| Formula | System | Functional | Remark | Result |
|---|---|---|---|---|
| Cl on a grain-boundary Al site in L12 Al$_3$Sc (Σ11 symmetric tilt, plane (113), axis [1-10]) | 1.11 nm² per solute atom | PBEsol | not checked against measurements | segregation energy from a substitutional site in bulk Al3Sc (negative if bound) (most stable site) -1.31 eV |
| Cl occupying Al sites at the coincidence-lattice interface of Al$_3$Sc(111) against N-terminated TiN(111) | substituting on the most open Al site, one solute atom per 0.87 nm², matched at 1:4 surface cells, rotated by 0°, TiN strained by -3.4% and -3.4% | r2SCAN | not checked against measurements; an idealized interface, with no sites tried inside the TiN | segregation energy from a substitutional site in bulk Al3Sc (negative if bound) -0.65 eV |